Calculated properties

compound	symmetry	system	functional	theoretical band gap [eV]	experiment
SnZnSSe	P3m1	-	HISS	1.64	-
SrNiH<sub>6</sub>	R-3m	(11-20) surface plane, film thickness 11.6 Å	HSEsol+SOC	2.76	-
FrAlPo<sub>2</sub>	C2/c	(0 0 1) surface plane, film thickness 12.3 Å	HSE12	2.55	-
MgPb<sub>3</sub>S<sub>2</sub>Se<sub>2</sub>	R3m	(11-20) surface plane, film thickness 10.3 Å	HISS+SOC	0.90	-
Zr4IrGa	I422	(100) surface, 13.2 Å film	optB88-vdW	0.00	-
Ca<sub>4</sub>Ag<sub>3</sub>Bi	R-3m	-	r²SCAN+D3(BJ)	0.00	-
Ga<sub>2</sub>PBi	I-42d	-	HISS	0.77	-
Pb<sub>4</sub>CdS<sub>5</sub>	Immm	(0 0 1) surface plane, film thickness 10.3 Å	HSE12s	0.36	-
ordered GeSe<sub>0.25</sub>S<sub>0.75</sub>	Pm	-	rVV10	0.40	-
Al<sub>5</sub>Ga<sub>3</sub>P<sub>4</sub>As<sub>4</sub>	P1	-	HISS+SOC	0.00	-
CoPS	Pmn21	(110) surface, 13.3 Å film	HISS	1.34	bulk CoPS (pyrite-type derivative, tetragonal): band gap 0.4 eV (298 K)
KInS	Cmcm	(001) surface, 9.0 Å film	HISS	1.63	-
CsKLi2Cd2O4	Cm	-	vdW-DF-C09	1.38	-
Sb5Se5S2	C2/m	-	HSEsol	0.00	-
La<sub>3</sub>NPBi	P2<sub>1</sub>/m	(0 1 0) surface plane, film thickness 6.5 Å	DFT-HSE06	0.15	-
Ba<sub>4</sub>Mg<sub>5</sub>Y	-	(110)-oriented slab, thickness t ≈ 12 Å (ordered-cell indices), Ca substitution at the outermost Ba sites	DFT-HSE06	0.00	-
CdZn<sub>2</sub>SSe<sub>2</sub>	I-4m2	(1 0 0) surface plane, film thickness 4.0 Å	DFT-HSE06	3.00	-
SrH4N2	I41/amd	(110) surface, 5.8 Å film	DFT-HSE06	3.50	-
TlFeBr3	Pnma	(010) surface, 5.7 Å film	DFT-PBEsol	0.48	-
Sc<sub>5</sub>ZrIn<sub>4</sub>	P4/mmm	(1 0 1) surface plane, film thickness 9.7 Å	DFT-PBEsol	0.00	-
Bi<sub>2</sub>S<sub>2</sub>Se	R-3m	ultrathin sheet, N = 2 layers	HSE06+D3	1.62	-
Sb<sub>4</sub>P<sub>3</sub>Se	Pm	-	DFT-r2SCAN	0.00	-
MnNi<sub>5</sub>	-	(10-10)-oriented slab, thickness ≈ 7 Å, indexed as {11-20} in the underlying hexagonal cell, Pt substituted for the outermost Ni	HISS	0.00	-
Cs2PbCl2Br2	I4/mmm	(100) surface, 11.2 Å film	DFT-HSE06	3.95	-